bare TiSi<sub>2</sub> (001) substrate (C54 phase), C atom (in C9H17N2Zr; bonded to H, 2 C and Zr; one of 5 alike) of reacted ZrCp(NMe2)3 (split into C9H17N2Zr (on Si and Ti) and C2H6N (on Ti)), surface coverage 0.64 nm⁻² by r²SCAN on r²SCAN+rVV10 geometries (remark: the thin slab distorts; the surface is metastable, as it has a lower form; other products may be lower) → ground-state QTAIM charge of C -0.20 e, initial-state ΔBE(C 1s) range across like atoms (max − min) 0.10 eV
gas-phase ligand exchange Co(Me-amd)2 + AlH3 → CoH(Me-amd) + AlH2(Me-amd), Me-amd: N,N'-dimethylacetamidinate by ωB97X-D3(BJ) → 298 K reaction entropy at 1 bar 44.7 J/(mol K), reaction zero-point energy change ΔE<sub>ZPE</sub> 3.3 kJ/mol
O vacancy near the Al<sub>2</sub>O<sub>3</sub>/Ga-terminated GaAs(001) interface, 1.3 Å into the amorphous Al2O3 from interface 2, the lower cation-terminated (001) face of GaAs against Al2O3, at a site bonded to 2 Al + 1 Ga by DFT-r2SCAN (remark: one site in one model; not converged with the cell's size; a lower structure may be missing; the same calculation in HSE06 missed its lab check) → effective correlation energy U (negative for negative-U behavior), charge state +1 0.14 eV
nitrogen on the silicon site near the SiO<sub>2</sub>/silicon(001) interface, 1.5 Å into the Si from interface 2, at a site bonded to 2 O + 2 Si, Fermi level at the VBM of Si, against N2 molecules and Si by DFT-HSE06 (remark: one site in one model; a nearby site is lower; a lower state of another sort isn't counted; not checked against measurements) → E^f (q = -3) 8.20 eV